Simulation summary

The tellurium vacancy (V_Te) in CdTe (lowest-energy structure taken separately for each charge) was studied in hybrid DFT (HSE06) (remark: not checked against measurements), where its relaxation volume (charge 0) equals -20.9 Å³, its slope of the formation energy with tensile biaxial strain in the (001) plane (charge 0, minimum over orientations) equals 21 meV/%, its slope of the formation energy with tensile biaxial strain in the (001) plane (charge 0, maximum over orientations) equals 67 meV/%, its slope of the formation energy with tensile strain under uniaxial stress along [110] (charge 0, minimum over orientations) equals 1 meV/% and its slope of the formation energy with tensile strain under uniaxial stress along [110] (charge 0, maximum over orientations) equals 65 meV/%.
The reaction Si3H8(g) → Si3H7* + H* (dissociative adsorption) at the two atoms of one dimer (bare Ge and bare Ge) on otherwise H-covered Ge(001)-2×1 (2.56 nm² cell) was studied in HSE06-D3(BJ)//r2SCAN+rVV10 with a ωB97M-V cluster correction (remark: r2SCAN+rVV10 missed its lab check on barriers), where its activation barrier (from the adsorbed state) equals 0.62 eV, its transition-state energy (relative to the separated reactants) equals -0.15 eV, its reverse barrier equals 2.00 eV and its overall barrier (largest rise from any state to a later one) equals 0.62 eV.
Within binary-encounter-Bethe (BEB) theory on G0W0 levels//ωB97X-D3(BJ), gaseous Zr(NMe2)(OH)3 (name: (dimethylamido)trihydroxozirconium) (remark: not checked against measurements) is found to have a total electron-impact ionization cross section at 70 eV of 19.8 Å², a total electron-impact ionization cross section at 100 eV of 19.6 Å², a total electron-impact ionization cross section at 200 eV of 16.0 Å², a total electron-impact ionization cross section at 500 eV of 9.65 Å² and a total electron-impact ionization cross section at 1000 eV of 5.91 Å².
zinc blende Al0.75Sc0.25N with C on 2.08% of the anion sites and O on 2.08% of the anion sites (relaxed lattice parameters and positions (zero stress), one Al36Sc12CN46O SQS, no configurational averaging) was studied in r2SCAN+rVV10 (remark: the same calculation in HSE06 missed its lab check), where its calculated band gap (counting any defect levels) equals 2.60 eV.
Within HSE06-D3(BJ)//r2SCAN+rVV10, the etch step *AlF2 + HCl(g) → *AlF2-Cl + H (on 1 O) (HCl splitting its H-Cl bond) on fluorinated α-Al2O3(0001), with 5.1 terminal F and 5.1 bridging F per nm² (1.37 nm² cell) (remark: not checked against measurements) is found to have an adsorption energy before reaction (negative if bound) of -0.40 eV and a reaction energy (from the separated reactants to the product) of -0.34 eV.
the aqueous cleavage of the Si-H bond of SiH2(OH)-H by F⁻ (3 further explicit waters, etchant at 1 mol/L, associative path) was studied in PBE0-D3(BJ)/SMD//B3LYP-D4 (remark: this method missed its lab check), where its Gibbs energy barrier at 25 °C (largest rise from the reactants or any minimum reached first) equals 86.5 kJ/mol and its log10 of the Eyring rate per bond in s⁻¹ (25 °C, 1 mol/L of etchant) equals -2.4.
Within HISS, near-interface Hf_Zn in an a-HfO2/a-InGaZn4O7 stack (z = 4.1 Å into a-InGaZn4O7 (z = 0 at interface 1), bonding neighbors: 4 O) (remark: one site in one model; shallow levels aren't counted) is found to have a stable charge across the gap of amorphous InGaZn4O7 of 2 e.
Within r2SCAN on HSE06 geometries, a complex of silicon substituting for hafnium and magnesium substituting for hafnium (Si_Hf–Mg_Hf) in HfZrO4 [Pc] (polar orthorhombic phase, Hf and Zr in alternate (001) planes, charge -1, spin 1/2, about C1 symmetry, nucleus: Hf with 7 O at 2.08 to 2.22 Å, 3.51 Å from the atom with the most spin) (remark: this charge is never the stable one; the isotropic part lacks core polarization) is found to have an isotropic ¹⁷⁷Hf hyperfine coupling a of -8.39 MHz and an axial ¹⁷⁷Hf hyperfine coupling b (A∥ = a + 2b) of 0.18 MHz.
Within PBEsol on r2SCAN geometries, vanadium substituting for tantalum in TiTaN2 [I4_1/amd] (ordered alloy) is found to have a magnetic moment of V of 0 μB.
An O atom (bonded to 2 In and 1 Ga; 3.91 Å from the defect) at interstitial H (charge -1; as H on metal; nearest metals Zn at 1.8 Å, In at 1.9 Å, Ga at 2.9 Å, Zn at 2.9 Å and In at 3.1 Å) in amorphous In-Ga-Zn oxide (In:Ga:Zn = 1:4:1) was studied in DFT (r2SCAN) (remark: such values missed their lab check; a learned potential made the glass; usually not the lowest form at this charge), where its quadrupole coupling C_Q of ¹⁷O equals 5.35 MHz and its field-gradient asymmetry η equals 0.52.
The (11 9 -1) facet of Ir [Fm-3m] (stepped surface with (110) terraces, unreconstructed) was studied in LDA on rescaled PBEsol geometries (remark: not checked against measurements), where its work function equals 5.29 eV.
Ru on Zn's site in Zn4SeS3 [P-43m] (an ordered alloy) was studied in hybrid DFT (HSE06), where its distance from the Ru atom to its nearest neighbour, S (charge -1) equals 2.40 Å and its displacement of the Ru atom from the lattice site (charge -1) equals 0.08 Å.
Rh on Ti's site in tetragonal SrTiO3 [I4/mcm] (charge 0, spin 1/2, about C1 symmetry, nucleus: Ti with 6 O at 1.87 to 2.04 Å, 3.95 Å from the atom with the most spin) was studied in DD-PBE0 on HSE06 geometries (remark: some of the distortion may be the host's own), where its net spin on the atom (in its Voronoi cell) equals -0.003 electrons.
Within optB88-vdW//rev-vdW-DF2, the elementary step CoH(PF3)4* → CoH(PF3)3* + PF3* on CoSi(100) (Co/Si termination) precovered with 2.6 N(CH3)2 per nm² (1.56 nm² surface supercell) (remark: the same calculation in rev-vdW-DF2 missed its lab check on clean surfaces' barriers; only an estimate, as no saddle converged; the clean surface's value is doubtful) is found to have an energy of the transition state less that on the clean surface, both relative to the gas of 0.50 eV.
Within binary-encounter-Bethe (BEB) theory on G0W0 levels//ωB97X-D3(BJ), gaseous PtMe2(cod) (name: (1,5-cyclooctadiene)dimethylplatinum) (remark: not checked against measurements) is found to have a total electron-impact ionization cross section at 50 eV of 35.3 Å², a total electron-impact ionization cross section at 70 eV of 36.8 Å², a total electron-impact ionization cross section at 100 eV of 35.4 Å², a total electron-impact ionization cross section at 200 eV of 27.8 Å², a total electron-impact ionization cross section at 500 eV of 16.2 Å² and a total electron-impact ionization cross section at 1000 eV of 9.77 Å².
the reaction CH3C(C)NC(CH2)NC(CH2)CH2* → CH3C(C)NCCH2* + CH2C(CH2)N* on Al/Cu-terminated η2-CuAl(001) (axes b < c < a) was studied in rev-vdW-DF2 (remark: not checked against measurements), where its reaction energy (each species adsorbed separately) equals -0.60 eV.